Q: What does vdW-DF2 give for Ti5Ge3 [P63/mcm, No. 193]?
A: The lattice constant a is 7.716 Å and the lattice constant c is 5.326 Å.
As measured, Ti5Ge3 (P63/mcm) has a = 7.563, c = 5.228 Å (D8_8).